Task: estimate the r²SCAN result for the Nb3C2N (01-11) surface (space group P-3m1).
Answer: WF 3.8 eV

Task: estimate the r²SCAN result for the ordered Cs2Na0.125Li0.875TaO4 (101) surface (space group P1) (remark: perhaps lowered by a distortion).
Answer: surface energy σ 0.2 J/m2

Q: What does HSE06 give for RbSn3Sb3 (rubidium tin antimonide) (space group Pnma)?
A: The net magnetization is 0.0 μB per atom.

Task: estimate the r²SCAN result for Be4Sb2SiTe3 (space group I-4m2).
Answer: shear modulus μ 43 GPa and E 105 GPa

Q: What does HSE06 give for Tl5VO5 (space group I-4)?
A: The calculated E_gap is 2.3 eV.

Task: estimate the r²SCAN result for KLi2Ba4Fe2H15 (space group P-3m1).
Answer: net magnetization 0.0 μB per atom

Q: What does r²SCAN give for Y2Cu3Zn8Al6 intermetallic (space group R-3m)?
A: The D_calc is 5.95 g/cm^3, the cohesive energy of the solid is 3.13 eV/atom and the DOS at the Fermi level is 0.181 per eV per atom.

Q: What does r²SCAN give for the La4O3N (110) surface (space group Pm-3m)?
A: The WF is 2.3 eV.

Task: estimate the r²SCAN+rVV10 result for a (211)-oriented surface of Ba3Bi4O12 (barium bismuth oxide) (space group Im-3m).
Answer: WF 4.6 eV

Q: What does r²SCAN give for LaBO3 (space group Pmma)?
A: The net magnetization is 0.0 μB per atom.

Q: What does r²SCAN give for DyYO2S (space group P3m1)?
A: The shear modulus μ is 72 GPa and the E is 182 GPa.

Task: estimate the G0W0@r²SCAN (with r²SCAN's spin-orbit coupling added) result for ZnGa2GeN4 (space group I-42m).
Answer: calculated direct bandgap E_g,dir (G0W0 with SOC) 3.19 eV and calculated E_g,dir − E_g (G0W0+SOC) 0.00 eV

Task: estimate the r²SCAN result for Be2PN3 (space group Cc).
Answer: D_calc 3.24 g/cm^3, ΔE vs. competing phases -161 meV per atom and cohesive energy of the solid 5.39 eV/atom

Q: What does r²SCAN+rVV10 give for ZnAlSbTe (space group Pmm2)?
A: The ΔH_f is -0.3 eV/atom.

Q: What does r²SCAN give for TlAlO2 (thallium aluminum oxide) (space group R32)?
A: The ε_∞ (r2SCAN) is 4.97.

Task: estimate the HSE06 result for PbZn2Pt2O8 (lead zinc platinum oxide) (space group Pnnm).
Answer: calculated E_gap 1.7 eV

Q: What does r²SCAN give for ordered MgSn0.5Ge0.5N2 (space group Pmn21)?
A: The largest squared coupling factor of the longitudinal thickness mode is 6.7 %, the largest d_33 over all crystal orientations is 7.0 pC/N, the maximum longitudinal piezoelectric stress coefficient is 1.28 C m⁻², the maximum e31,f is 1.09 C m⁻², the piezoelectric voltage coefficient g_33 along the direction of its maximum is 69.5 mV m/N and the largest ratio of the squared effective piezoelectric coefficient e31,f to the absolute permittivity is 12.5 GPa.

Task: estimate the Boltzmann transport in two models of scattering (r²SCAN's bands fitted to HSE06's, with spin-orbit coupling) result for ordered SnTe0.5S0.5 (space group Pmn21) (temperature: 900, bands: hse06, doping: 19).
Answer: two-signed Seebeck coefficient S (T = 900 K) 346 μV K⁻¹

Q: What does r²SCAN+rVV10 give for InS (indium sulfide) (space group I4/mmm)?
A: The ΔH_f is -0.7 eV/atom.
In experiments on InS (Pnnm), the formation enthalpy is -138.1 kJ/mol (298.15 K).

Q: What does HSE06 give for NaGa3N3H (space group Cmc21)?
A: The calculated E_gap is 3.6 eV.

Q: What does r²SCAN give for a (001)-oriented surface of LiFe2Ru6Al3 intermetallic (space group Immm)?
A: The surface energy σ is 2.5 J/m2.

Task: estimate the r²SCAN result for ordered Ba0.5Ca0.5Tl3 (space group P4/mmm).
Answer: average volume per atom 30 Å3/atom

Q: What does r²SCAN give for Ba2ZrTeO6 (space group Fm-3m)?
A: The net magnetization is 0.0 μB per atom.

Task: estimate the HSE06 result for ZrSe2S (space group P21/m).
Answer: calculated E_gap 1.3 eV